Calculated properties

Calculations on N on O's site in Bi3ReO8 (I213) with the study of a defect (r²SCAN, against HSE06's band edges) yield a mid-gap defect formation energy in the most favourable chemical-potential limit of 2.21 eV.